DFT results

Crystal; Symmetry; System; Method; Surface energy γ [J m⁻²]
Ca2YZn3; P4/mmm; (110) surface plane, 7.6 Å film; PET-OMAD-S (machine-learned potential); 0.8